Computed values

Task: estimate the RPBE//rev-vdW-DF2 result for CH2C(O)CHNCH2O(ads) → CH2NCHC(CH2)O(ads) + O(ads) on the Cu(111) surface (remark: not checked against measurements).
Answer: ΔE of reaction with adsorbates at infinite separation 0.92 eV